Simulation summary

compound  space group  system  theory  remark  result  experimental value
2H-NbS2  P63/mmc  -  rev-vdW-DF2  -  theoretical density 4.60 g/cm^3; E_hull (compound itself excluded from the hull) -18 meV/atom; total density of states (TDOS) at EF 0.92 per eV per atom  density = 4.41 g/cm³ (hexagonal)
orthorhombic CsH₂AsO₄  -  -  r²SCAN  -  net magnetic moment μ 0.00 μB per atom  -
Al5 Ni1  I4/mcm  -  r²SCAN  -  V/N 15.5 A^3/atom  -
Ba1 Bi1 H1 Rb2  P4/mmm  -  r²SCAN  -  theoretical density 4.89 g/cm^3; E_hull (compound itself excluded from the hull) 43 meV/atom; E_coh 2.24 eV atom⁻¹  -
ordered Mg₀.₅Zn₀.₅F₂  P2₁/c  -  r²SCAN  -  ΔHf -3.21 eV atom⁻¹  -
C15 MgZn₂  Fd3̄m  -  GGA-PBEsol  -  net magnetic moment μ 0.00 μB per atom  -
CrB-type YGe  Cmcm  -  anisotropic Eliashberg theory in PBEsol  -  anisotropic Eliashberg Tc 0.0 K  -
TaNbS2Cl2  P3m1  temperature: 300  r2SCAN+rVV10  -  lattice thermal conductivity along the most conductive direction at 300 K (dispersion-corrected r2SCAN) 68.6 W/m-K; κL,max/κL,min (r2SCAN+vdW, 300 K) 38.6; isotropic average of the lattice thermal conductivity tensor at 300 K without isotopic disorder (phonon Boltzmann equation, r2SCAN meta-GGA) 47.56 W/m-K; mean fractional phonon linewidth ⟨Γ/ω⟩ at T = 300 K from vdW-corrected r²SCAN 0.3 %; four-phonon (4ph) share of scattering among the phonons responsible for heat transport at 300 K from the Peierls–Boltzmann equation in r2SCAN 3 %; r2SCAN BTE mean free path Λ50 at 50% thermal conductivity accumulation at 300 K 127.8 nm  -
NaRa7Pt  I4mm  -  r²SCAN  -  ΔHf -0.21 eV atom⁻¹  -
Ca1 Ge2 Ni2  P3̄m1  -  r²SCAN  -  V/N 18.3 A^3/atom  -
Ga1 Ge2 Te1  P3̄m1  -  r2SCAN+D4  -  minimum splitting between the top two valence bands near the VBM 0.34 eV; minimum eigenvalue of the hole effective-mass tensor 0.09 m_0; largest principal effective mass of holes 0.81 m_0; energy separation between the highest and second-highest valence bands at the VBM k-point 0.44 eV; max(⟨me*⟩, ⟨mh*⟩) 0.23 m_0; contrast between the preferred directions of electrons and holes 12.0  -
TlInBr2  Pmmn  -  HSE  -  calculated band gap Eg 2.18 eV  -
Be1 Br1 N3  P2/c  -  r2SCAN+rVV10  -  ΔHf -0.28 eV atom⁻¹  -
cubic perovskite KBeH₃  -  -  HSE  -  calculated lowest direct bandgap 4.42 eV  -
F2 Na2 Nb2 O5  I4₁md  -  at 0 K, r2SCAN  -  maximum clamped Pockels coefficient r^S 45.64 pm/V; maximum clamped electro-optic figure of merit n³r 367.3 pm/V; maximum clamped EO figure of merit n³r/εr (εr in the field direction) 12.66 pm/V  -
Ca1 Cd2 Pd2  I4/mmm  -  r2SCAN, from the optical spectrum  -  ħω_p (Drude) 5.39 eV  -
BaMg4Cd4  I4/mmm  wavelength: 800, thickness: 10  PBEsol, for the best-conducting or the mean polarisation  -  lowest plasmon energy for the most conductive or the average polarisation 8.39 eV  -
AgMo₆S₈ Chevrel phase  -  -  r²SCAN  -  rms electron velocity at the Fermi level 2.04 10⁵ m/s; anisotropy ratio of the plasma frequency (max/min) 1.20  -
F3 Li1 Mg1  Pna2₁  -  r²SCAN  without LO-TO splitting  top zone-centre optical mode 527 1/cm  -
Pd5 Th1  P6̄2m  -  GGA-PBEsol  -  ω_log 6.6 meV; λep⟨(ħω)²⟩ 27 meV²  -
B2 Co1 O6 Rh1  R3̄  start: HSE06  GW (G0W0 from HSE06)  -  calculated band gap Eg 3.54 eV  -
Tc2 Zr1  I4/mmm  -  r²SCAN  -  ΔHf -0.19 eV atom⁻¹  -
Li2 O4 Si1 Zn1  I4̄2m  -  r²SCAN  -  theoretical density 3.56 g/cm^3; E_hull (compound itself excluded from the hull) 21 meV/atom; E_coh 5.06 eV atom⁻¹  -
Fe2 Sb2 Ta1 V1  P4̄m2  temperature: 300  Boltzmann equation in PET-OMat (on a structure that the potential relaxed and DFT didn't)  -  MFP below which phonons contribute 50% of κ_lat at 300 K (ML potential, BTE) 39.2 nm  -